{"formula": "La3Cu2Al3", "sg": "Cmcm", "xc": "DFT-r2SCAN", "hyperbolic window width [eV]": 0.00, "mean interband ε″ (800–2500 nm)": 41}
{"formula": "monoclinic Tl4PuS4", "sg": "C2/m, no. 12", "xc": "r2SCAN+rVV10", "in-plane electron effective mass [m_e]": 5.2, "m*_DOS (electrons) [m_e]": 5.3, "effective density of states at the conduction band edge at 300 K [cm⁻³]": 3.1e+20, "CB1–CB2 separation within the CBM spin channel [eV]": 0.04, "ΔE from CBM to opposite-spin CBM [eV]": 1.05, "hole effective mass [m_e]": 0.97}
{"formula": "hexagonal BaGaSn", "sg": "P6_3/mmc, no. 194", "xc": "DFT-r2SCAN", "mean atomic volume [Å^3/atom]": 32}
{"formula": "triclinic PbFe2(P2O7)2", "sg": "P-1, no. 2", "xc": "r2SCAN+U", "avg. Bader vol. (Pb) [Å3]": 22.8, "avg. Bader vol. (Fe) [Å3]": 7.4, "avg. Bader vol. (P) [Å3]": 2.8, "avg. Bader vol. (O) [Å3]": 15.1}
{"formula": "tetragonal Li3AgAt4", "sg": "I-42m, no. 121", "xc": "r2SCAN+rVV10 shifted to the HSE06 gap", "refractive index in the long-wavelength limit": 2.01, "clamped-ion dielectric permittivity ε(∞)": 4.05, "n(589 nm)": 2.10, "static electronic birefringence": 0.003, "optical anisotropy Δn (589 nm)": 0.005, "Abbe's number": 16}
{"formula": "rhombohedral KTlO2", "sg": "R-3m, no. 166", "xc": "DFT-HSE06", "calculated energy band gap [eV]": 2.1}
{"formula": "rhombohedral UNH", "sg": "R-3m, no. 166", "xc": "DFT-r2SCAN", "unsigned quadrupole coupling constant (QCC) of H [MHz]": 0.0076, "highest zero-field quadrupole resonance frequency of the H nuclei [MHz]": 0.0057}
{"formula": "orthorhombic Nb12ZnAl3", "sg": "Pmmm, no. 47", "xc": "DFT-r2SCAN", "formation enthalpy [eV per atom]": -0.2}
{"formula": "tetragonal La3Ge2", "sg": "P4/mbm, no. 127", "xc": "DFT-r2SCAN", "magnetic polarization J [T]": 0.064, "spin polarization ratio at the Fermi level [%]": 27}
{"formula": "tetragonal GaZrSe", "sg": "I4/mmm, no. 139", "xc": "DFT-r2SCAN", "unsigned quadrupole coupling constant (QCC) of Zr [MHz]": 2.80, "highest zero-field quadrupole resonance frequency of the Zr nuclei [MHz]": 0.841, "main component Vzz of the EFG tensor at Se [×10²¹ V/m²]": -3.35, "Se-site field-gradient asymmetry parameter": 0.00}
{"formula": "Na2ThGeSe4", "sg": "P2/m", "xc": "r2SCAN+rVV10", "effective mass of electrons at an angle of 2° to [101] [m_e]": 0.64, "conduction-band effective mass along b [m_e]": 0.68, "effective mass of electrons at an angle of 2° to [10−1] [m_e]": 7.1}
{"formula": "Tl3ScF6", "sg": "Fm-3m", "xc": "DFT-r2SCAN", "m*_DOS (electrons) [m_e]": 2.0, "effective density of states at the conduction band edge at 300 K [cm⁻³]": 7e+19, "energy distance from the lowest conduction band to the next [eV]": 0.74, "hole effective mass [m_e]": 1.5, "density of states effective mass of holes [m_e]": 3.7, "Nv at 300 K [cm⁻³]": 1.8e+20}